## LaAg2Zn (space group R-3m, #166)
MACE-MPA-0 (machine-learned potential) results
enthalpy of formation: -0.25 eV per atom

## Ir3Sn2Pb (space group R32, #155)
r²SCAN+rVV10 results
enthalpy of formation: -0.10 eV per atom

## Au3Cd2 (space group I4/mmm)
PBEsol results
remark: doubtful: it relaxed to a cell whose proportions differ from the given one's by over 8%
enthalpy of formation: -0.14 eV per atom

## ZrCu5 (space group P6/mmm)
r2SCAN results
enthalpy of formation: -0.06 eV per atom